optB86b-vdW gives a parallel bilayer of Bi2SeTe2 in AbCaB AbCaB stacking (sites lettered from the bottom, anions in capitals) (remark: not checked against measurements; sensitive to the choice of valence shells) an energy relative to AbCaB CaBcA stacking of 31.37 meV per unit cell and an interlayer spacing d (between the facing atomic planes) of 3.130 Å.